Computed values

When the reaction Si2Cl6* → SiCl2SiCl3* + Cl* on Si-terminated Mo3Si(110) precovered with 8.9 Si per nm² (1.35 nm² cell) is calculated with rev-vdW-DF2 (remark: the saddle is mainly another motion than the bond's breaking), the Si–Cl distance in the transition state, breaking bond is 2.15 Å, the ν_imag of the transition state (magnitude, slab frozen) is 56 1/cm, the Bader charge on the adsorbate in the transition state (net) is -0.35 e and the zero-point energy contribution to the forward activation barrier is -0.02 eV.

We ran rev-vdW-DF2 on Cl transfer to the surface (SiHCl3* → SiHCl2* + Cl*) on the Si-terminated (112) slab of tetragonal MoSi2 with a preadsorbed I layer of 5.6 atoms nm⁻² (slab area 1.24 × 10⁻¹⁴ cm² per cell) (remark: the barrier may be too high, as the path starts above the reactants' lowest state; the surface itself rearranges; the layer rearranges into a higher form than its reference, and a lower one may exist; the search may have missed a lower arrangement of the layer) and found that its Si–Cl distance in the transition state, breaking bond is 2.45 Å, its ν_imag of the transition state (magnitude, slab frozen) is 110 1/cm, its Bader charge on the adsorbate in the transition state (net) is -0.49 e and its zero-point energy contribution to the forward activation barrier is -0.04 eV.

When Cl loss from SiCl4* to give SiCl3* and Cl* on the Si-terminated (111) facet of NiSi2 already carrying 13.0 Si adatoms per nm² (slab area 1.15 × 10⁻¹⁴ cm² per cell) is calculated with rev-vdW-DF2 (remark: the saddle is mainly another motion than the bond's breaking), the Si–Cl distance in the transition state, breaking bond is 2.15 Å, the ν_imag of the transition state (magnitude, slab frozen) is 32 1/cm, the Bader charge on the adsorbate in the transition state (net) is -0.43 e and the zero-point energy contribution to the forward activation barrier is -0.03 eV.